| Compound | Space group | Theory | Lowest zone-center optical phonon frequency (negative if imaginary) [cm⁻¹] |
|---|---|---|---|
| orthorhombic In$_{3}$PAs$_{2}$ | Imm2 | SevenNet-l3i5 (machine-learned potential) | 56.75 |